{"compound": "one added water molecule (whole or as two hydroxyls) in amorphous In-Zn oxide (In:Zn = 1:5)", "system": "at a site beside a void where it rests at charge 0 as two hydroxyls, with O bonded to Zn at 1.94 Å, Zn at 1.98 Å, Zn at 2.30 Å, and O bonded to Zn at 1.97 Å, Zn at 2.16 Å, Zn at 2.22 Å, Fermi level at the conduction band minimum, against water vapour", "method": "HSE06 (relaxed in HSE06)", "remark": "a learned potential made the glass; not checked against measurements, and a related check on crystals missed; without dispersion; one site in one model", "E_f (q = 0) [eV]": -0.65}
{"compound": "aqueous cleavage of the Si-B bond of SiH2(OH)-BH3⁻ (a cluster model of boron-doped silicon) by HF2⁻", "system": "3 extra explicit H2O, [etchant] = 1 M, direct route, no adduct", "method": "ωB97M-V/SMD//B3LYP-D4", "remark": "this method missed its lab check; continuum solvation is poor at so high a charge", "ΔG‡(25 °C, largest rise from reactants or any earlier minimum) [kJ/mol]": 117.1, "log₁₀(k_TST/s⁻¹) per bond (25 °C, [etchant] = 1 M)": -7.7, "common logarithm of the per-bond second-order rate constant k_2 in L mol⁻¹ s⁻¹ (Eyring theory, 25 °C, infinite dilution)": -7.7}
{"compound": "O2 as a molecular interstitial in an amorphous In2O3 matrix", "system": "adjacent to a void, where the charge 0 state is a triplet O2 molecule with no metal bound to either O", "method": "HSE06", "remark": "a learned potential made the glass; not checked against measurements, and a related check on crystals missed; one site in one model", "effective Hubbard correlation energy U of the defect [eV]": 0.44}
{"compound": "β-trisilicon tetranitride", "system": "defect pair of a Ti substitutional on Si and a missing N atom, charge -3, spin 1, on the N site with 3 Si at a mean 1.74 Å, about Cs symmetry, nucleus: Si with 4 N at 1.67 to 1.74 Å, 4.96 Å from the atom with the most spin, mean of 2 alike", "method": "DD-PBE0 on HSE06 geometries", "remark": "the ground state is unsure; the isotropic part lacks core polarization", "isotropic ²⁹Si hyperfine parameter A_iso [MHz]": -7.62, "anisotropic ²⁹Si hyperfine constant b (A∥ = a + 2b) [MHz]": -0.51}
{"compound": "hydrolysis of the Sn–O bond in the SnO2 cluster model Sn(OH)3-OSn(OH)3 by H2O in aqueous solution", "system": "1 further explicit water, in pure water, hydrolysis", "method": "ωB97M-V/SMD//B3LYP-D4", "remark": "this method missed its lab check; the metal has fewer neighbors than in many solids, so may react far more easily than its film; the metal may hold too few waters; ωB97M-V's barriers on metals are below measured ones; forms with a further bridge, which can be much lower, were left out", "gas-phase electronic term ΔE‡_gas of the Gibbs energy of activation at 25 °C [kJ/mol]": 34.8, "continuum solvation contribution to ΔG‡ at 25 °C [kJ/mol]": -3.7, "zero-point component ΔE_ZPE of the Gibbs activation energy at 25 °C [kJ/mol]": 0.5, "finite-temperature enthalpy correction to the Gibbs free energy barrier (without ZPVE) at 25 °C [kJ/mol]": -1.5, "-TΔS term in the Gibbs free energy barrier at 25 °C [kJ/mol]": 1.8}
{"compound": "surface reaction H2O_ads → OH_ads + H_ads on single-crystal Mo(321)", "method": "r2SCAN+rVV10//rev-vdW-DF2", "remark": "the same calculation in rev-vdW-DF2 missed its lab check", "activation barrier relative to the adsorbed reactant [eV]": 0.39, "apparent activation barrier, referenced to the gas-phase reactant [eV]": -0.58}
{"compound": "c-boron monoarsenide", "system": "Mo substitutional on B, charge state +1, 2 unpaired electrons, free-carrier scattering neglected, defect concentration 1 × 10²⁰ cm⁻³", "method": "r2SCAN + T-matrix and Boltzmann transport", "remark": "this method missed its lab check on dopants that give free carriers; leaves out scattering by the defect's spin or reorientation", "phonon thermal conductivity at 300 K with mean free paths limited to 20 nm by boundary scattering [W/m·K]": 17.0, "phonon thermal conductivity at 300 K with mean free paths limited to 100 nm by boundary scattering [W/m·K]": 39.8, "phonon thermal conductivity at 300 K with mean free paths limited to 1000 nm by boundary scattering [W/m·K]": 67.0}
{"compound": "an intermediate of the gas-phase ligand exchange CuI + BH3 → CuH + BH2I", "system": "singlet, with both the old and the new bonds, off the path", "method": "PW6B95-D3(BJ)//ωB97X-D3(BJ)", "remark": "not checked against measurements", "relative enthalpy ΔH at 298 K (isolated reactants taken as zero) [kJ/mol]": -92.9}
{"compound": "diamond cubic elemental silicon", "system": "defect pair of Sb at a substitutional site and Cl in an interstitial position, M_tot = 1 μ_B at q = +1, M_tot = 0 μ_B at q = 0, metastable state at q = +1", "method": "r2SCAN", "remark": "it has rearranged away from the named sites; one charge is never the lowest (negative U); the pair isn't bound at some charges; such barriers missed their lab check, and real ones can be far lower", "Marcus barrier for electron capture in charge state +1 [eV]": 0.32, "Marcus barrier for hole capture in charge state 0 [eV]": 0.01}
{"compound": "dissociation of adsorbed Ta(CH3)2 into Ta(CH2)(CH3)* and H* on Al-terminated Al3Ta(110)", "method": "optB88-vdW//rev-vdW-DF2", "remark": "this method puts whole depositions too far uphill", "ΔE_rxn (species adsorbed separately) [eV]": 0.34}
{"compound": "Si(001)/SiO2 system", "system": "Si dangling bond (backed by three Si, a model of the Pb1 centre) with N in place of the Si near the interface, z = 0.7 Å into Si, with z = 0 at interface 2", "method": "r2SCAN", "remark": "one site in one model; shallow levels aren't counted", "stable charge q for E_V ≤ E_F ≤ E_C of Si [e]": 0.00}
{"compound": "aluminium antimonide (AlSb)", "space_group": "No. 216", "system": "1/2[1-10](111) slip, shuffle plane, n-type with a carrier density of 2×10²⁰ cm⁻³", "method": "PBEsol on r2SCAN geometries", "remark": "not checked against measurements", "unstable stacking energy, atoms relaxed laterally as well as along the fault normal [mJ/m²]": 677}